Compound; Symmetry; Case; Method; Remark; Calculated band gap [eV]
uranium copper arsenide (U₂Cu₄As₅); I4/mmm, no. 139; (101) slab, thickness t = 3.9 Å; PBEsol+SOC; doubtful; 0.00